PBE0-D3(BJ) predicts that the gas-phase reaction TeH(SiMe3) → TeH + SiMe3 has a Te-Si distance to the leaving ligand in the reactant of 2.519 Å, a total Wiberg-Mayer bond order to the leaving ligand of 0.95, a relaxed force constant of the bond that breaks of 152 N/m, a Bader charge on the leaving ligand in the reactant of 0.53 e and an electronic dissociation energy to unrelaxed fragments of 311 kJ/mol.